DFT results

With SevenNet-l3i5 (machine-learned potential), we obtain for Sr2ZrIrO6 (C2/m) (at 4 GPa) a V/N of 13.2 A^3/atom.

With HSE06, we obtain for CdPb3S2Se2 (R3m, #160) ((11-20)-plane biaxial strain: -1.5%) a V/N of 25.9 A^3/atom.

Calculations on InLi6Ba2 (P-3m1, #164) with HSE06 yield a V/N of 29.3 A^3/atom.

With r2SCAN, we obtain for Ti2SiWC4 (P3m1, #156) a V/N of 12.3 A^3/atom.